Q: What does a dielectric-dependent hybrid+SOC give for Sr0.5Pb0.5Zr0.75Ti0.25O3/LaScO3 on LaScO3(001)?
A: The valence band lineup (first layer measured from the second layer) is 0.759 eV, the calculated energy gap of the first layer is 3.396 eV and the calculated energy gap of the second layer is 6.168 eV.

Task: estimate the r2SCAN+rVV10 result for the tantalum(V) nitride (011)/titanium aluminide (101) interface (remark: this method failed its lab check).
Answer: work of separation (WoS) 2.38 J/m2, work of adhesion (capped at twice the metal surface energy) 2.38 J/m2 and equilibrium contact angle 81 °